DFT results

## Sr2LaNbO6 [I4/m]
MS-B86bl results
E − E(R-3): 22.65 meV per atom